Computed values

Within PBEsol, Zn_3 on the Ru(0001) surface with θ_H = 1 ML in fcc hollows (no chemical reaction with the support) (remark: the same calculation in r2SCAN+rVV10 missed its lab check) is found to have an energy of the heaped or upright form less the flat-lying form of 0.62 eV.
Within RPBE on r2SCAN+rVV10 geometries, a shorted capacitor of polar (Pca21) Hf0.5Zr0.5O2 (111) between Ir(111) electrodes (6 cation planes thick, ordered alloy, fcc Ir strained to fit the film, abrupt single-domain model, polarization counted from cubic fluorite, with 1/2 N added for each outermost cation at its top interface, at the bottom electrode) (remark: the same calculation in r2SCAN+rVV10 missed its lab check; includes any change in the interface's bonding) is found to have a change in the electron barrier on polarization switching (pointing away from the electrode minus toward it) of -0.16 eV.
Within r²SCAN, interstitial F at the Σ5 (310)[001] symmetric tilt grain boundary in rock-salt TiN (1 solute atom per 0.57 nm²) (remark: not checked against measurements) is found to have a Rice-Wang change in the work of separation per solute atom (negative if embrittling) (solute at its most stable site on either fracture surface) of -2.36 eV, a change in the work of separation per area (solute at its most stable site on either fracture surface) of -0.67 J/m² and a free-surface segregation energy from an interstitial site in bulk TiN (negative if bound) (solute at its most stable site on either fracture surface) of -7.75 eV.
a missing oxygen atom with 2 added hydrogen atoms near the In0.5Ga0.5As(110)/Al2O3 interface (0.3 Å deep in amorphous Al2O3, taking interface 1, its contact with the top (110) face of In0.5Ga0.5As, as the origin) was studied in r²SCAN (remark: one site in one model; includes a wider rearrangement of the stack; not checked against measurements), where its binding energy (positive if bound) relative to 2 free H atoms (charge 0 before and after) equals 3.16 eV, its binding energy (positive if bound) relative to 2 free H atoms (Fermi level at the VBM of In0.5Ga0.5As) equals 4.64 eV, its binding energy (positive if bound) relative to 2 free H atoms (Fermi level at mid-gap of In0.5Ga0.5As) equals 4.45 eV and its binding energy (positive if bound) relative to 2 free H atoms (Fermi level at the CBM of In0.5Ga0.5As) equals 4.26 eV.
Within r²SCAN, a freestanding 1.78-nm-thick (10-10)-oriented thin film of Ti [P6_3/mmc] (14 atomic planes, top and bottom Ti-terminated and truncated 0.85 Å above the next plane, [0001] transport at 300 K) (remark: not checked against measurements; magnetic here, unlike the bulk, perhaps spuriously; functionals differ widely on its moments; the density wasn't fully converged; its bands differ slightly from the self-consistent ones) is found to have a ballistic conductance per width (Fermi level shifted by -0.2 eV) of 10.5 G₀/nm, a ballistic conductance per width (Fermi level shifted by -0.1 eV) of 11.7 G₀/nm, a ballistic conductance per width (Fermi level shifted by +0.1 eV) of 14.0 G₀/nm and a ballistic conductance per width (Fermi level shifted by +0.2 eV) of 17.0 G₀/nm.
The etch step *Ga + *NH2 + HCl(g) + H2O(g) → *Ga-Cl + H2O(g) + NH3(g) (HCl turning NH2 into NH3, with H2O as the proton's relay) on GaN(0001), with NH2 on three in four of the top Ga atoms and NH3 on the rest (1.05 nm² cell) was studied in HSE06-D3(BJ)//r2SCAN+rVV10 (remark: not checked against measurements; the polar slab has an unscreened field), where its co-adsorption energy of both molecules before reaction (negative if bound) equals -0.86 eV, its reaction energy (from the separated reactants to the separated products) equals -1.39 eV, its reaction energy (from the separated reactants to the adsorbed products, before desorption) equals -1.85 eV and its desorption energy of both gaseous products equals 0.46 eV.
CF3C(O)2CHC(CF3)O* → CHC(CF3)O* + CF3C(O)O* on Rh(100) was studied in RPBE//rev-vdW-DF2 (remark: not checked against measurements), where its reaction energy (each species adsorbed separately) equals -1.53 eV.
one F atom on free-standing graphene with a four-atom hole (one C and its three neighbours) whose 6 rim atoms each carry one H was studied in r2SCAN+rVV10 (remark: barely checked against measurements), where its binding energy (at its deepest site, against the free atom, positive if bound) equals 3.09 eV, its energy relative to ½ F2 (at its deepest site) equals -2.24 eV and its energy relative to an adatom on the pristine sheet (at its deepest site) equals -1.57 eV.
Within ωB97M-V/SMD//B3LYP-D4, the third transition state in the aqueous cleavage of the Si-O bond of Si(OSiH3)3-OH (a cluster model of SiO2) by water (helped by ethylenediamine) (3 further explicit waters, etchant at 1 mol/L, associative path; at this point: H transfer) is found to have a Si-O Wiberg bond order (bond to the leaving group) of 0.42, an intrinsic atomic orbital charge on the central Si of 1.84 e and an intrinsic atomic orbital charge on the leaving O of -0.76 e.
Within r2SCAN + T-matrix and Boltzmann transport, a Cr substitutional on C (Cr_C) in 4H-SiC (4H, C(k) site, q = 0, 2 unpaired spins, Cr relaxes off-site to a geometry resembling Cr_i–V_C, direction-averaged) (remark: this method missed its lab check; leaves out scattering by the defect's spin or reorientation; rough, as it's largely extrapolated to long waves) is found to have a lattice thermal conductivity at 300 K (1e21 defects/cm³) of 64.6 W/(m K).
A Cl atom (bonded to Nb; Cl-Nb 2.28 Å; one of 2 alike) of intact adsorbed NbCl5 on (2×2) phase of fcc-site O on Ir(111) at 1/4 ML coverage (surface concentration Γ = 0.98 nm⁻²) was studied in r2SCAN on r2SCAN+rVV10 geometries (remark: partly dissociated, with a bond stretched by over 18%; at best metastable, as a reacted form is lower; a bond of the surface opens), where its Bader charge of Cl (ground state) equals -0.49 e, its Bader charge of Cl (with the core hole, counting its charge) equals 0.07 e, its adsorbate's gain of Bader electrons with the core hole (which overstates the charge transfer) equals 0.68 and its range of the initial-state Cl 2p3/2 shifts over the like atoms (highest less lowest) equals 0.06 eV.
A N–Si defect pair (N_O–Si_La) in A-La2O3 (charge +1, spin 1/2, on the O site with 6 La at a mean 2.73 Å, about Cs symmetry, nucleus: N with 5 La at 2.41 to 2.75 Å, part of the defect and with the most spin) was studied in r2SCAN on HSE06 geometries (remark: this charge is never the stable one), where its quadrupole coupling eQVzz/h of ¹⁴N equals 5.64 MHz and its net spin on the atom (in its Voronoi cell) equals 0.872 electrons.
Within rev-vdW-DF2, SiH2I2 adsorbed on Si-terminated CoSi2(111) precovered with 2.7 Me-amd per nm² (1.49 nm² cell, Me-amd: N,N'-dimethylacetamidinate) (remark: this method missed its lab check on clean surfaces; the layer has a lower arrangement that the search missed) is found to have an adsorption energy (negative if bound) of -0.71 eV.
Within r²SCAN, a Ga atom (bonded to 4 O; to 5 O without the defect; 2.03 Å from the defect) at an O vacancy (charge +2; the missing O was bonded to 2 In and 1 Ga; nearest metals Ga at 2.0 Å, In at 2.2 Å, In at 2.5 Å, Ga at 3.3 Å and Zn at 3.6 Å) in amorphous In-Ga-Zn oxide (In:Ga:Zn = 2:1:2) (remark: such values missed their lab check; a learned potential made the glass; includes a lasting rearrangement of the glass) is found to have a quadrupole coupling C_Q of ⁷¹Ga of 18.9 MHz and a field-gradient asymmetry η of 0.69.
Within r²SCAN, the Mg_Mo-O_i pair in Mo [Im-3m] (supercell of 108 sites, pair distance 2.20 Å, 4 shared host neighbours, O with 5 neighbouring Mo) (remark: not checked against measurements; the interaction reaches far, so further shells and periodic images may matter) is found to have a binding energy (positive if they attract) of 0.769 eV.
an N vacancy with added H near the interface of SiO2 on GaN(1-100) (0.5 Å into the GaN from interface 1) was studied in r²SCAN (remark: one site in one model; includes a wider rearrangement of the stack; not checked against measurements), where its binding energy (positive if bound) relative to a free H atom (charge -2 before and after) equals 2.72 eV.